Calculated properties

DD-RSH-CAM predicts that antisite Al on the N sublattice in ordered Sc0.125Al0.875N (Cm) (at (0.03, 0.26, 0.18) on the 4b Wyckoff position) (remark: further charges may be stable) has a FWHM at 300 K of the luminescence from hole capture by a centre of charge +2 of 0.59 eV.
DFT-r2SCAN gives ZnFeIrO6 (P-31c) an E_form of -1.1 eV/atom.